Computed values

At the r2SCAN-D4/SMD//B3LYP-D4 level, the aqueous cleavage of the B-O bond of [B(OH)F2-OSiH3]⁻ (a cluster model of borosilicate glass) by F⁻ (3 further explicit waters, etchant at 1 mol/L, an alternative to the lowest path found, direct path with no adduct) (remark: this method missed its lab check; continuum solvation is poor at so high a charge) shows an effective activation Gibbs energy at 25 °C (maximum rise above the lowest preceding minimum, reactants included) of 141.1 kJ/mol.

According to ωB97M-V/C-PCM//B3LYP-D4, Zr silicate Zr-O bond cleavage by HCl (Zr(OH)₃-OSi(OH)₃ cluster, water as solvent) (3 further explicit waters, etchant at 1 mol/L, its parts already together, a path on which the metal first binds the new group) (remark: this method missed its lab check; the vibrations don't confirm a saddle; the metal has fewer neighbors than in many solids, so may react far more easily than its film; the metal may hold too few waters; ωB97M-V's barriers on metals are below measured ones; forms with a further bridge, which can be much lower, were left out) has an effective activation Gibbs energy at 25 °C (maximum rise above the lowest preceding minimum, reactants included) of 83.9 kJ/mol and a log10 k (Eyring, per bond, k in s⁻¹, 25 °C, 1 M preassociated etchant) of -1.9.

At the LC-ωPBE-D3(BJ)/SMD//B3LYP-D4 level, the scission of the germanium–oxygen bond in Ge(OH)₃-OSiH₃ (a molecular model for the oxide of SiGe) by HBr in water (3 further explicit waters, etchant at 1 mol/L, its parts already together, associative path) (remark: this method missed its lab check) shows an effective activation Gibbs energy at 25 °C (maximum rise above the lowest preceding minimum, reactants included) of 50.9 kJ/mol and a log10 k (Eyring, per bond, k in s⁻¹, 25 °C, 1 M preassociated etchant) of 3.9.

According to PBE0-D3(BJ)/SMD//B3LYP-D4, aqueous-phase Ge–O bond cleavage by H2O in the Ge(OH)₃-OSiH₃ model cluster for the oxide of SiGe (3 further explicit waters, in pure water, an alternative to the lowest path found, associative path) (remark: this method missed its lab check) has an effective activation Gibbs energy at 25 °C (maximum rise above the lowest preceding minimum, reactants included) of 51.3 kJ/mol.

At the ωB97M-V/SMD//B3LYP-D4 level, the aqueous cleavage of the Ge-Ge bond of Ge(GeH3)(OH)2-GeH3 (a cluster model of germanium) by HF2⁻ (3 further explicit waters, etchant at 1 mol/L, associative path) (remark: this method missed its lab check; a lower path may exist; ωB97M-V's barriers for Ge and SiGe are far above those from measured etch rates) shows an effective activation Gibbs energy at 25 °C (maximum rise above the lowest preceding minimum, reactants included) of 130.8 kJ/mol, a lg(k/s⁻¹) per bond from Eyring theory at 25 °C and c(etchant) = 1 mol/L of -10.1 and a log k2 (Eyring, per bond, k2 in M⁻¹ s⁻¹, 25 °C, infinite dilution) of -10.1.

At the PBE0-D3(BJ)/SMD//B3LYP-D4 level, the aqueous-phase hydrolysis of the Si-N linkage by water in the Si(NH₂)₃-NHBH₂ cluster representing SiBN (3 further explicit waters, in pure water, associative path) (remark: this method missed its lab check; probably overstates the barrier, as another protonated group would leave first; ωB97M-V's Si-N barriers are far below those from measured etch rates) shows an activation free energy at 25 °C (largest rise from the reactants or any earlier minimum, on or off the pathway) of 97.1 kJ/mol and a common logarithm of the transition-state theory (TST) rate per bond per second in pure water at 25 °C of -4.2.

At the ωB97M-V/SMD//B3LYP-D4 level, the aqueous cleavage of the Ge-F bond of [GeF5-F]²⁻ by water (3 further explicit waters, in pure water, dissociative path) (remark: this method missed its lab check; continuum solvation is poor at so high a charge) shows an effective activation Gibbs energy at 25 °C (maximum rise above the lowest preceding minimum, reactants included) of 93.8 kJ/mol and a common logarithm of the transition-state theory (TST) rate per bond per second in pure water at 25 °C of -3.6.

According to r2SCAN-D4/SMD//B3LYP-D4, the aqueous cleavage of the Si-N bond of Si(NHSiH3)2(NH2)-NHSiH3 (a cluster model of silicon nitride) by HF (3 further explicit waters, etchant at 1 mol/L, an alternative to the lowest path found, associative path) (remark: this method missed its lab check; ωB97M-V's Si-N barriers are far below those from measured etch rates) has an effective activation Gibbs energy at 25 °C (maximum rise above the lowest preceding minimum, reactants included) of 61.3 kJ/mol.

At the DLPNO-CCSD(T)/CBS//B3LYP-D4 plus ωB97M-V/SMD solvation level, Si–O bond cleavage in Si(OH)₂F-OSi(OH)₃ (a cluster model of SiO₂) by OH⁻ in aqueous solution (2 further explicit waters, etchant at 1 mol/L, associative path) (remark: this method missed its lab check) shows an effective activation Gibbs energy at 25 °C (maximum rise above the lowest preceding minimum, reactants included) of 42.7 kJ/mol and a lg(k/s⁻¹) per bond from Eyring theory at 25 °C and c(etchant) = 1 mol/L of 5.3.

At the LC-ωPBE-D3(BJ)/SMD//B3LYP-D4 level, the aqueous cleavage of the Si-N bond of Si(NH2)2F-NHSiH3 (a cluster model of silicon nitride) by OH⁻ (3 further explicit waters, etchant at 1 mol/L, associative path) (remark: this method missed its lab check; ωB97M-V's Si-N barriers are far below those from measured etch rates) shows an effective activation Gibbs energy at 25 °C (maximum rise above the lowest preceding minimum, reactants included) of 57.3 kJ/mol and a lg(k/s⁻¹) per bond from Eyring theory at 25 °C and c(etchant) = 1 mol/L of 2.8.

At the LC-ωPBE-D3(BJ)/SMD//B3LYP-D4 level, HCl-induced aluminum–nitrogen bond cleavage in [Al(OH)₃–NH₂]⁻(aq) (a molecular model of AlN under basic conditions) (3 further explicit waters, etchant at 1 mol/L, its parts already together, a path on which the metal first binds the new group) (remark: this method missed its lab check; the metal has fewer neighbors than in many solids, so may react far more easily than its film; the metal may hold too few waters; ωB97M-V's barriers on metals are below measured ones) shows an effective activation Gibbs energy at 25 °C (maximum rise above the lowest preceding minimum, reactants included) of 41.6 kJ/mol and a log10 k (Eyring, per bond, k in s⁻¹, 25 °C, 1 M preassociated etchant) of 5.5.

At the r2SCAN-D4/SMD//B3LYP-D4 level, Ga-O scission by HO₂⁻(aq) (no O-O scission in the anion, Ga₂O₃ modeled as the cluster Ga(OH)₂(H₂O)-OGa(OH)₂(H₂O)) (3 further explicit waters, etchant at 1 mol/L, a path on which the metal first binds the new group) (remark: this method missed its lab check; the metal has fewer neighbors than in many solids, so may react far more easily than its film; the metal may hold too few waters; ωB97M-V's barriers on metals are below measured ones; forms with a further bridge, which can be much lower, were left out) shows an effective activation Gibbs energy at 25 °C (maximum rise above the lowest preceding minimum, reactants included) of 39.8 kJ/mol and a lg(k/s⁻¹) per bond from Eyring theory at 25 °C and c(etchant) = 1 mol/L of 5.8.